- Li3TlCl2 (space group P-3m1): r2SCAN+rVV10 magnetization M 0.00 μ_B/atom
- LiGa₂Al₃ (space group P4/mmm): r2SCAN magnetization M 0.00 μ_B/atom
- Ca₂H₃Br (space group P3̄m1): r2SCAN+rVV10 magnetization M 0.00 μ_B/atom
- La₂Al (space group I4/mcm): PBE magnetization M 0.00 μ_B/atom
- Ir3InPbS2 (space group R-3m): PBE magnetization M 0.00 μ_B/atom
- BaZn₂ (space group Fd3̄m): r2SCAN+rVV10 magnetization M 0.00 μ_B/atom
- Y₃Co (space group Pnma): r2SCAN magnetization M 0.00 μ_B/atom
- Ga2AsSeBr (space group Cmc21): rev-vdW-DF2 magnetization M 0.00 μ_B/atom
- TaPtIn (space group F4̄3m): r2SCAN magnetization M 0.00 μ_B/atom
- LiNb₂B₂ (space group P4/mbm): r2SCAN magnetization M 0.00 μ_B/atom
- Sb₂OSe₂ (space group C2): vdW-DF-cx magnetization M 0.00 μ_B/atom
- orthorhombic perovskite CsSrCl₃: r2SCAN+rVV10 magnetization M 0.00 μ_B/atom
- LiCaLaIr₃ (space group R3m): r2SCAN (remark: the magnetic order is undecided) magnetization M 0.12 μ_B/atom
- RbAu (space group Fm3̄m): r2SCAN magnetization M 0.00 μ_B/atom
- Ir3As13 (space group R-3): r2SCAN magnetization M 0.00 μ_B/atom
- ZrBe₁₃ (space group Fm3̄c): r2SCAN magnetization M 0.00 μ_B/atom
- LiPd₂H (space group P3̄m1): r2SCAN magnetization M 0.00 μ_B/atom
- PdTeIBr (space group P1̄): r2SCAN+rVV10 magnetization M 0.00 μ_B/atom
- Nb₃HTe₂ (space group Imm2): r2SCAN+rVV10 magnetization M 0.00 μ_B/atom
- Sc₃AlB (space group Pm3̄m): PBEsol magnetization M 0.00 μ_B/atom
- Sr₂ZnSi₃ (space group Imm2): r2SCAN magnetization M 0.00 μ_B/atom
- SrRuPH (space group P4/nmm): r2SCAN+rVV10 magnetization M 0.00 μ_B/atom
- LiMgPt2 (space group P-6m2): r2SCAN magnetization M 0.00 μ_B/atom
- RbYSnF₆ (space group P2₁/m): r2SCAN magnetization M 0.00 μ_B/atom